crystal & symmetry & method & calculated minimum direct energy gap less the fundamental gap with the dielectric-dependent range-separated hybrid DD-RSH-CAM [eV] \\
\hline
LiNbO3-type lithium metatantalate & - & DD-RSH-CAM with spin-orbit coupling & 0.02 \\
calcium monoaluminate & P2₁/m & DD-RSH-CAM & 0.00 \\